Calculated properties

compound; system; method; remark; elastic constant C44 [GPa]; elastic constant C55 [GPa]; elastic constant C66 [GPa]
polar orthorhombic Hf0.5Zr0.5O2 with both Si substitution (6.25% of cation sites) and uncompensated O-site vacancies (1.56% of O sites); stress-free, one quasi-random Hf15Zr15Si2O63 cell, single domain, axis 1 the long one and 3 along the polarization as counted from fluorite; LDA; not checked against measurements; 76; 43; 97
polar orthorhombic (Pca21) Hf0.5Zr0.5O2 with Se on 3.12% of the anion sites; stress-free, one quasi-random Hf16Zr16O62Se2 cell, single domain, axis 1 the long one and 3 along the polarization as counted from fluorite; r2SCAN+rVV10; not checked against measurements; 63; 90; 127
polar orthorhombic (Pca21) ZrO2 with Lu on 3.12% of the cation sites and Ta on 3.12% of the cation sites; stress-free, one quasi-random Zr30LuTaO64 cell, single domain, axis 1 the long one and 3 along the polarization as counted from fluorite; LDA; not checked against measurements; 87; 93; 130
HfO2 in the polar orthorhombic Pca2_1 phase; (011) film at -1% biaxial strain, single domain, axis 1 the long one and 3 along the polarization as counted from fluorite; r2SCAN+rVV10; not checked against measurements; 100; 106; 149